Simulation summary

According to rSCAN, triclinic In2Ga3AlAs3P3 (space group P1) (remark: doubtful: it includes the strain energy of another functional's geometry) has a formation energy per atom of -0.47 eV/atom.

According to r²SCAN+rVV10, VTaC2 (space group P-6) has a formation energy per atom of -0.09 eV/atom.

According to GGA-PBEsol, monoclinic lithium metatantalate (space group C2/m) (remark: doubtful: it includes the strain energy of another functional's geometry) has a formation energy per atom of -2.68 eV/atom. When LiTaO3 (hexagonal, R3c) is measured, the formation enthalpy is -1419.2 kJ/mol (298 K).

According to PET-OMat-S+D3(BJ) (machine-learned potential), an atomically thin sheet of monoclinic HfSn3S4Se4 (space group Pm) (1-layer slab) has a formation energy per atom of -0.61 eV/atom.